DFT results

Task: estimate the DFT (LDA) result for Nb2W2S5Te2Se [Pm] (remark: doubtful: it includes the strain energy of another functional's geometry).
Answer: enthalpy of mixing ΔH_mix from the Pm end members Nb2W2S5Se3 and Nb2W2S5Te3 0.224 meV per atom